{"compound": "GdAuGe", "space_group": "P6_3/mmc", "method": "r²SCAN", "net magnetic moment [μB per atom]": 2.4}
{"compound": "BaNi4O7", "space_group": "P6_3/m", "method": "vdW-DF", "net magnetic moment [μB per atom]": 0.3}
{"compound": "HfCo5", "space_group": "Cmmm", "method": "r2SCAN+rVV10", "net magnetic moment [μB per atom]": 1.2}
{"compound": "ScMn2B6", "space_group": "Immm", "system": "FM state", "method": "LDA", "net magnetic moment [μB per atom]": 0.1}